DFT results

- Ag10P2S8ICl3 (space group Cm): DFT (PBEsol) mass density 5.354 g/cm3, average nearest-neighbor distance ⟨d_NN⟩ 2.336 Å, lattice parameter a 12.70 Å, cell parameter along the b axis 14.67 Å, cell parameter along the c axis 6.215 Å, lattice angle β of the conventional cell 119.2 °
- Hf2SSe2Te (space group P3m1), Br replacing Te (Br_Te), 25% Br substitution: DFT-LDA (remark: doubtful) D(E) averaged from about 0.4 eV below to about 0.4 eV above E_F 0.212 states/eV per atom